Computed values

Crystal; Space group; System; Theory; Remark; Highest zone-center phonon [cm-1]
hexagonal ordered GaTe0.5Se0.5; P-6m2, No. 187; +1.2% axial strain in the [11-20] direction; vdW-DF2; without LO-TO splitting; 254
tetragonal ordered Ge0.2Si0.8C; I-4m2, No. 119; -; DFT (r2SCAN); without LO-TO splitting; 929
monoclinic BiSb3S4Te2; Cm, No. 8; -; MACE-MPA-0+D3(BJ) (machine-learned potential); without LO-TO splitting; 254
GeF2; P212121; -; r2SCAN+rVV10; without LO-TO splitting; 548
trigonal MoNi2P2; P-3m1, No. 164; -; DFT (PBEsol); without LO-TO splitting; 431
tetragonal WNi3Zn2; P4/mmm, No. 123; -; DFT (PBEsol); without LO-TO splitting; 263
rhombohedral CsRbSn2O3; R-3m, No. 166; -; DFT (r2SCAN); without LO-TO splitting; 695
orthorhombic CGe3Si6; Imm2, No. 44; -; DFT (r2SCAN); without LO-TO splitting; 538
Ba4PbTe5; I4/mmm; -; DFT (r2SCAN); without LO-TO splitting; 129
monoclinic PbHg3TeSe3; Cm, No. 8; -; DFT (LDA); without LO-TO splitting; 185
orthorhombic RhPtAl2; Cmmm, No. 65; lattice parameters set to RhNiAl2 values; optPBE-vdW; without LO-TO splitting; 354
tetragonal Zr5Ru3; P4/mmm, No. 123; -0.75% axial strain in the [110] direction; hybrid DFT (HSE06); without LO-TO splitting; 263
fluorite-type PtAl2; Fm-3m, No. 225; +1.2% axial strain in the [111] direction; MEAM (force field); without LO-TO splitting; 396
1T-TiTe2; P-3m1, No. 164; under +4.5% shear between [1-100] and [11-20]; HSE06+D3(BJ); without LO-TO splitting; 315
tetragonal PtAuAgZn; P4mm, No. 99; -; PET-MAD-S 1.6 (machine-learned potential); without LO-TO splitting; 197
rhombohedral MoCl6; R-3, No. 148; pressure: 8 GPa; rVV10; without LO-TO splitting; 403